DFT-r2SCAN gives ZnCuZrMg (F-43m) a DOS within ~0.2 eV of EF of 0.383 states/eV per atom and a Fermi velocity averaged over the Fermi surface of 6.414 10⁵ m/s.
rVV10 predicts that Sn7C (Cm) has a DOS within ~0.2 eV of EF of 0.272 states/eV per atom.